ZnTe (F-43m) with I on 3.12% of the Te sites (5.6×10²⁰ cm⁻³) (periodic array of neutral dopants, at the undoped r2SCAN+rVV10 lattice, no spin-orbit coupling) was studied in HSE06 on r²SCAN geometries (remark: not checked against measurements; the sampled k-points may miss some valleys), where its penetration of the Fermi level into the conduction band of the impurity-free host with as many electrons in a uniform positive background equals 0.612 eV.